Calculations on cerium at the aluminum position (Ce_Al) in wurtzite aluminum nitride in #186 (neutral, 1 unpaired electron) with r2SCAN + T-matrix (remark: not checked against measurements; leaves out scattering by the defect's spin or reorientation) yield a lowest resonance frequency of phonon scattering from scattering phase shifts, sharp and broad resonances alike of 3.0 THz.